Zr₂Pd₂GaBi (space group I4̄2d, tetragonal); DFT-r2SCAN; highest infrared-active longitudinal optical mode frequency: 225 cm⁻¹
Ba3Ga4O9 (space group P-1); DFT-r2SCAN; highest infrared-active longitudinal optical mode frequency: 760 cm⁻¹
Cs2Sn(IO3)6 (space group R-3); DFT-r2SCAN; highest infrared-active longitudinal optical mode frequency: 838 cm⁻¹
CsSbS₂ (space group P2₁/c, monoclinic); r²SCAN and r²SCAN+rVV10; highest infrared-active longitudinal optical mode frequency: 374 cm⁻¹
Si₂(CN₂)N₂ (space group Aea2, orthorhombic); DFT-r2SCAN; highest infrared-active longitudinal optical mode frequency: 2478 cm⁻¹
CrSbS₃ (chromium antimony trisulfide) (space group Pnma, orthorhombic); r²SCAN+rVV10 and PBEsol+U; highest infrared-active longitudinal optical mode frequency: 365 cm⁻¹
InCrWO₆ (space group P3̄1c, trigonal); r²SCAN+U and HSE06; highest infrared-active longitudinal optical mode frequency: 769 cm⁻¹
CsAu3Se2 (space group P-3m1); r²SCAN and r²SCAN+rVV10; highest infrared-active longitudinal optical mode frequency: 245 cm⁻¹
Cs₂UCl₆ (dicesium uranium hexachloride) (space group P3̄m1, trigonal); r²SCAN+U and HSE06; highest infrared-active longitudinal optical mode frequency: 294 cm⁻¹
Ca₂BiNbO₆ (space group Cmc2₁, orthorhombic); DFT-r2SCAN; highest infrared-active longitudinal optical mode frequency: 843 cm⁻¹
ordered In₀.₇₅Al₀.₂₅P (space group P4̄3m, cubic); DFT-r2SCAN; highest infrared-active longitudinal optical mode frequency: 418 cm⁻¹
SrBeF₄ (strontium tetrafluoroberyllate) (space group P2₁/c, monoclinic); DFT-r2SCAN; highest infrared-active longitudinal optical mode frequency: 956 cm⁻¹
CaBiRuO₆ (space group P3̄1c, trigonal); r²SCAN and HSE06; highest infrared-active longitudinal optical mode frequency: 667 cm⁻¹
defect chalcopyrite mercury gallium sulfide (space group I4̄, tetragonal); DFT-r2SCAN; highest infrared-active longitudinal optical mode frequency: 387 cm⁻¹
BaPtV2O8 (space group C2/m); DFT-r2SCAN; highest infrared-active longitudinal optical mode frequency: 958 cm⁻¹
PdSeO3 (space group C2/m); r²SCAN and r²SCAN+rVV10; highest infrared-active longitudinal optical mode frequency: 830 cm⁻¹
MgCr₂S₄ (magnesium thiochromite) (space group Fd3̄m, cubic); r²SCAN and PBEsol+U; highest infrared-active longitudinal optical mode frequency: 407 cm⁻¹
Sc₃InS₆ (space group R3, rhombohedral); DFT-r2SCAN; highest infrared-active longitudinal optical mode frequency: 392 cm⁻¹
Mg2ScTaO6 (space group R3); DFT-r2SCAN; highest infrared-active longitudinal optical mode frequency: 799 cm⁻¹
Y4Zr3O12 (space group P-1); DFT-r2SCAN; highest infrared-active longitudinal optical mode frequency: 715 cm⁻¹
YP₅ (yttrium pentaphosphide) (space group P2₁/m, monoclinic); DFT-r2SCAN; highest infrared-active longitudinal optical mode frequency: 484 cm⁻¹
RbBSe₃ (space group P2₁/c, monoclinic); r²SCAN and r²SCAN+rVV10; highest infrared-active longitudinal optical mode frequency: 664 cm⁻¹
MgHfO3 (space group R-3); DFT-r2SCAN; highest infrared-active longitudinal optical mode frequency: 718 cm⁻¹
Mg10FeO11 (space group P-1); r²SCAN+U and HSE06; highest infrared-active longitudinal optical mode frequency: 716 cm⁻¹